Simulation summary

| crystal | symmetry | case | method | remark | result |
|---|---|---|---|---|---|
| Cd4HgO5 | C2/m | +1.2% biaxial strain in the (001) plane | PBEsol | - | strain energy per atom 1.829 meV/atom; average in-plane stress (σxx + σyy)/2 (tensile > 0) 1.929 GPa |
| B2 VRu | Pm-3m | +2.4% uniaxial strain along [111] | CHGNet 0.3.0 (machine-learned potential) | - | strain energy per atom 1.632 meV/atom; σ_uniaxial (tensile > 0) 1.355 GPa |
| calcium platinum rhodium silicide (Ca2PtRhSi2) | P2_1/m, monoclinic | +0.75% biaxial strain in the (001) plane | PET-OMat-S (machine-learned potential) | - | strain energy per atom 0.849 meV/atom; average in-plane stress (σxx + σyy)/2 (tensile > 0) 0.869 GPa |
| Nb-V-Mo compound NbVMo4 | P2_1/m, monoclinic | +2.4% biaxial strain in the (001) plane | PBEsol | doubtful | strain energy per atom 20.67 meV/atom |
| Fe5Co2Pt2Ni | P4mm | -2.4% biaxial strain in the (100) plane | SevenNet-l3i5 (machine-learned potential) | - | strain energy per atom 6.072 meV/atom; average in-plane stress (σxx + σyy)/2 (tensile > 0) -2.935 GPa |
| α-CO | P2_13, cubic | -2.4% uniaxial strain along [001] | r²SCAN+D4 | - | strain energy per atom 0.325 meV/atom; σ_uniaxial (tensile > 0) -0.031 GPa |
| strontium scandium oxide (Sr3Sc2O7) | I4/mmm, tetragonal | +0.75% biaxial strain in the (001) plane | MACE-MPA-0 (machine-learned potential) | - | strain energy per atom 1.151 meV/atom; average in-plane stress (σxx + σyy)/2 (tensile > 0) 1.637 GPa |
| ordered Hf0.5Zr1.5NiGeSi | Cm, monoclinic | -1.5% biaxial strain in the (010) plane | MACE-MPA-0 (machine-learned potential) | - | strain energy per atom 6.159 meV/atom; average in-plane stress (σxx + σyy)/2 (tensile > 0) -4.061 GPa |